Calculated properties

Calculations on the (31-40) surface of KMo3Te3 (P63/m) with r2SCAN+rVV10 yield a work function of 3.54 eV.